Calculated properties

sX-LDA predicts that In$_2$AlSe$_3$ (P1) (+1.2% uniaxial strain along [010]) has a theoretical band-gap energy of 1.35 eV. mBJ gives HfSrTeO$_6$ (P312) a theoretical min. direct gap of 4.999 eV. r2SCAN predicts that GaMgHf$_4$N$_2$ (P-6m2) has a density of states N(E) averaged over approximately E$_F$ ± 0.2 eV of 0.401 states/eV per atom. PBEsol predicts that Ag$_3$Pt$_2$ (I4/mmm) (on the lattice of Pt2Pd3) has a bulk modulus B of 262 GPa. HSE06 gives GeC (P3m1) a theoretical min. direct gap of 4.329 eV. PBEsol predicts that PdGeS (Pca21) (+0.75% biaxial strain in the (010) plane) has an E$_{onset}$ (α = 10 μm⁻¹) of 0.890 eV, a reflectivity at 589 nm of 55.83 %, a refractive index at 589 nm of 4.732, an extinction coefficient κ (λ = 589 nm) of 3.162, a refractive index at 193 nm of 1.428 and an extinction coefficient κ (λ = 193 nm) of 1.736. r2SCAN+D3(BJ) predicts that orthorhombic HgO (-1.6% uniaxial strain along [010]) has a CBM effective mass of 1.26 m_0. PET-MAD-S 1.6+D3(BJ) (machine-learned potential) gives AlSiGe$_2$C$_3$N (Pm) an E$_{form}$ of -0.23 eV/atom. PBEsol predicts that C40 VSi$_2$ (P6$_2$22) (-2% uniaxial strain along [0001]) has a density of states N(E) averaged over approximately E$_F$ ± 0.2 eV of 0.551 states/eV per atom, a ΔE vs. the undeformed cell of 7.279 meV/atom and a longitudinal stress in uniaxial tension (+) or compression (−) of -9.614 GPa. r2SCAN gives TaWNb2Si4As4 (I4mm) a bulk modulus B of 170 GPa. rSCAN predicts that PbSi5CGe5 (P3m1) has a theoretical band-gap energy of 0.00 eV. rVV10 gives alpha-O (C2/m) (+2% uniaxial strain along [010]) a largest local spin magnetic moment μ$_{spin}$ of 0.645 μB, a ΔE vs. the undeformed cell of 0.115 meV/atom and a longitudinal stress in uniaxial tension (+) or compression (−) of 0.100 GPa. PET-OMat-S (machine-learned potential) predicts that Ga$_2$LaAg$_3$O$_6$ (C2/m) has an atomic volume of 14.5 Å³/atom. r2SCAN gives Ti5Ag3 (P4/mmm) an elastic constant C$_{13}$ of 104.5 GPa, an elastic constant C$_{33}$ of 153.7 GPa, an elastic constant C$_{44}$ of 75.42 GPa, a Poisson's ratio from the Hill-averaged bulk and shear moduli of 0.317, a polycrystalline longitudinal sound velocity of 5.181 km s⁻¹ and a transverse elastic wave velocity in the polycrystal of 2.684 km s⁻¹. vdW-DF-cx predicts that AlCuNiCo (P4mm) (remark: doubtful: it includes the strain energy of another functional's geometry) has an E$_{form}$ of -0.13 eV/atom. HISS predicts that SnGaYSi (P4/mmm) has a density of states N(E) averaged over approximately E$_F$ ± 0.2 eV of 0.281 states/eV per atom.